Computed values

When Fe₃Ni₂ (P4/mmm, #123) is calculated with DFT-PBE, the mean density of states in a window of roughly ±0.2 eV centred on EF is 0.640 states/eV per atom, the spin polarisation of the electronic states near the Fermi level is -26.58 % and the maximum site-projected spin moment is 2.541 μB. As measured, Fe0.6Ni0.4 (alloy, Fm-3m) has an ordered moment of 2.44 μB (polycrystal, for Fe, 298 K, disordered, neutron scattering).
We ran DFT-PBEsol on L12 Pt3Ni (Pm-3m) (remark: not the ground state) and found that its mean density of states in a window of roughly ±0.2 eV centred on EF is 1.678 states/eV per atom, its spin polarisation of the electronic states near the Fermi level is -41.61 % and its maximum site-projected spin moment is 0.657 μB.
When copper dialuminide (I4/mmm, #139) is calculated with vdW-DF-C09, the mean density of states in a window of roughly ±0.2 eV centred on EF is 0.336 states/eV per atom and the Fermi velocity averaged over the Fermi surface is 11.71 10⁵ m/s.
When a free-standing 2D crystal of S₂Se₂TaW (+0.8% uniaxial strain in its plane, at right angles to a shortest lattice vector) is calculated with DFT-PBE, the mean density of states in a window of roughly ±0.2 eV centred on EF is 0.438 states/eV per atom, the energy difference ΔE with respect to the unstrained lattice is 0.644 meV/atom and the uniaxial membrane stress (negative in compression) is 0.890 N/m.
We ran SCAN on Al₂Mo₅Ru (P4̄m2, #115) (+1.6% biaxial strain in the (110) plane) (remark: doubtful) and found that its mean density of states in a window of roughly ±0.2 eV centred on EF is 0.570 states/eV per atom.
When beta-NbRu is calculated with SCAN, the mean density of states in a window of roughly ±0.2 eV centred on EF is 1.501 states/eV per atom and the Fermi velocity averaged over the Fermi surface is 3.328 10⁵ m/s.
When CdN₂V (R3̄m, #166) (on the lattice of MnVN2) is calculated with DFT-PBEsol (remark: doubtful), the mean density of states in a window of roughly ±0.2 eV centred on EF is 0.292 states/eV per atom and the spin polarisation of the electronic states near the Fermi level is 56.67 %.
We ran PBEsol+D3(BJ) on Pb3SiGe4 (P3m1) and found that its mean density of states in a window of roughly ±0.2 eV centred on EF is 0.151 states/eV per atom.
When Co₂Ni₂PdPt (P3m1, #156) (-0.8% uniaxial strain along [0001]) is calculated with DFT-PBEsol, the mean density of states in a window of roughly ±0.2 eV centred on EF is 1.182 states/eV per atom, the spin polarisation of the electronic states near the Fermi level is -71.14 %, the maximum site-projected spin moment is 1.859 μB, the energy difference ΔE with respect to the unstrained lattice is 0.844 meV/atom and the σ (uniaxial, tension positive) is -2.705 GPa.
When a free-standing 2D crystal of MoS₂Se₂Ta is calculated with DFT-PBEsol, the mean density of states in a window of roughly ±0.2 eV centred on EF is 0.415 states/eV per atom.
We ran DFT-PBEsol on titanium carbide (Fm3̄m, #225) (on the lattice of HfC) and found that its mean density of states in a window of roughly ±0.2 eV centred on EF is 0.178 states/eV per atom, its Fermi velocity averaged over the Fermi surface is 5.304 10⁵ m/s, its Voigt–Reuss–Hill shear modulus is 97.09 GPa, its Young's modulus E in the Hill approximation is 218.0 GPa, its C11 is 175.9 GPa and its C12 is 56.57 GPa. Experimentally, unstrained TiC (face centered cubic, Fm-3m) has a shear modulus of 186 GPa. Experimentally, unstrained TiC (fcc, Fm-3m) has a Young's modulus of 451 GPa.
When In5AgTe3 (P-62m) is calculated with DFT-PBE, the mean density of states in a window of roughly ±0.2 eV centred on EF is 0.359 states/eV per atom.
When Sr2Ag2CTe (P-6m2) is calculated with DFT (LDA) (remark: doubtful), the mean density of states in a window of roughly ±0.2 eV centred on EF is 0.055 states/eV per atom.
We ran DFT-PBE on Co₂Si₂Tm (I4/mmm, #139) and found that its mean density of states in a window of roughly ±0.2 eV centred on EF is 1.690 states/eV per atom, its spin polarisation of the electronic states near the Fermi level is -70.97 % and its maximum site-projected spin moment is 1.432 μB.
When NiAs-type manganese telluride (-3% biaxial strain in the (0001) plane) is calculated with DFT (LDA) (remark: doubtful), the mean density of states in a window of roughly ±0.2 eV centred on EF is 0.245 states/eV per atom.
We ran rev-vdW-DF2 on BiGaGe₂Te₅ (P3m1, #156) (+2% uniaxial strain along [1-100]) (remark: doubtful: the cells may differ in a second way, such as a distortion that only some of them made, so their differences needn't come from the stated change) and found that its mean density of states in a window of roughly ±0.2 eV centred on EF is 0.373 states/eV per atom and its energy difference ΔE with respect to the unstrained lattice is -0.106 meV/atom.